Calculated properties

Within HSE06 hybrid DFT, ZnCdSi2SbP3 (P1, triclinic) is found to have a mixing energy relative to CdZnSi2P4 and CdZnSi2Sb4 in the I-4 structure of 40.99 meV/atom.